When substitutional As complexed with substitutional As (As_{Ge}–As_{Ge}) in Ge (lowest-energy structure taken separately for each charge) is calculated with DFT-r2SCAN (remark: the pair may not be bound), the elastic dipole P at charge +2, Fermi level at the valence band maximum, with Pij = P δij (positive for expansion of the host) is 3.3 eV.

We ran DFT-HSE06 on Mo on Ga's site in zinc-blende GaAs [F-43m] (in its lowest form at each charge) and found that its elastic dipole P at charge +1, Fermi level at the valence band maximum, with Pij = P δij (positive for expansion of the host) is 2.2 eV.

We ran DFT-HSE06 on the Zn interstitial (Zn_{i}) in AlAs (at the energy minimum of the migration path) (remark: not checked against measurements) and found that its elastic dipole P at charge +2, Fermi level at the valence band maximum, with Pij = P δij (positive for expansion of the host) is 6.1 eV.